Calculated properties

| Compound | Symmetry | Theory | Shear modulus G [GPa] | Young's modulus [GPa] |
|---|---|---|---|---|
| tetragonal FeCu | P4/mmm | r2SCAN | 70 | 183 |
| Sr6HfO8 | Fm-3m | r2SCAN | 59 | 147 |
| B2 HfRu | Pm-3m | r2SCAN | 109 | 278 |
| Ta2Ni3Ru3 | P-6m2 | r2SCAN | 102 | 270 |
| tetragonal Ta4N5 | I4/m | r2SCAN | 182 | 458 |
| orthorhombic Ta3GaSi | Pmc21 | r2SCAN | 130 | 324 |
| tetragonal Cu2Au6Ga | P42/mnm | r2SCAN | 25 | 71 |
| monoclinic silver plumbite | C2/c | r2SCAN | 16 | 43 |
| monoclinic CeTeO5 | C2/c | r2SCAN | 75 | 195 |
| orthorhombic V20PtSi4C7 | Cmm2 | r2SCAN | 145 | 362 |
| tetragonal HfNb4C4 | I4/m | r2SCAN | 148 | 368 |
| Ca3Ga2S6 | R-3m | r2SCAN+rVV10 | 25 | 64 |